First-principles data

LAK on r²SCAN geometries run on amorphous InGaZnO₄ with a low mass density of 5.24 g cm⁻³, In atom (bonded to 5 O; 3.94 Å from the defect) at interstitial H (charge +1; as a hydroxyl; nearest metals Ga at 2.4 Å, Zn at 2.4 Å, In at 3.1 Å, Ga at 3.3 Å and Ga at 3.3 Å) (remark: such values missed their lab check, which had only other elements; a learned potential made the glass) finished: ¹¹⁵In C_Q = 355 MHz